Within DFT (PBE), TiO2 (space group P3221, trigonal) (ε_biax = +1.6% in the (0001) plane) is found to have an elastic strain energy of 1.912 meV atom⁻¹ and an average in-plane stress (tensile positive) of 1.093 GPa.
Within DFT (PBEsol), Zr2NO (space group R-3m, rhombohedral) is found to have a DOS near EF (about ±0.2 eV) of 0.384 states/eV per atom and a ⟨vF⟩ of 7.178 10⁵ m/s.
TiTaAl2 (space group P3m1, trigonal) (ε_biax = +2.4% in the (0001) plane) was studied in DFT (PBE) (remark: doubtful: the average over energy may be far from the value at the Fermi level itself, and can even change the other way), where its DOS near EF (about ±0.4 eV) equals 0.848 states/eV per atom.
CaPd2P2 (space group I4/mmm, tetragonal) (ε_biax = +1% in the (001) plane) was studied in DFT (PBEsol) (remark: without LO-TO splitting), where its highest phonon wavenumber at q = 0 (without LO–TO splitting) equals 444 cm^-1.
Within DFT (r2SCAN), LiFeP (space group P4/nmm) (+3% uniaxial strain along [001]) (remark: without LO-TO splitting) is found to have a highest phonon wavenumber at q = 0 (without LO–TO splitting) of 418 cm^-1.
TiNbC2 (space group P4/mmm, tetragonal) (external pressure of 1.5 GPa) was studied in DFT-LDA, where its theoretical band gap equals 0.00 eV.
Mn2AlO4 (space group Imma, orthorhombic) was studied in SCAN, where its DOS near EF (about ±0.4 eV) equals 0.332 states/eV per atom and its maximum local spin moment equals 4.130 μB.
Hf3TiS8 (space group P2/m, monoclinic) was studied in PBE+D3(BJ), where its theoretical direct band gap equals 0.352 eV.
Sc3InAl2N6 (space group Cm) was studied in r2SCAN+D3(BJ) (remark: doubtful: it includes the strain energy of another functional's geometry), where its E_form equals -1.53 eV atom⁻¹.
AuCuSn2 (space group P-6m2) (-0.8% biaxial strain in the (0001) plane) was studied in DFT (PBE), where its DOS near EF (about ±0.2 eV) equals 0.359 states/eV per atom, its elastic strain energy equals 1.194 meV atom⁻¹ and its average in-plane stress (tensile positive) equals -1.077 GPa.
HfTiGeSi3 (space group C2, monoclinic) (strained +1.5% in shear between [001] and [010]) was studied in PET-OMat-S (machine-learned potential), where its elastic strain energy equals 0.763 meV atom⁻¹ and its shear stress τ equals 1.044 GPa.
In5P2As3 (space group Imm2) was studied in PET-MAD-S 1.6+D3(BJ) (machine-learned potential), where its Debye temperature ΘD from the average sound velocity equals 246.3 K.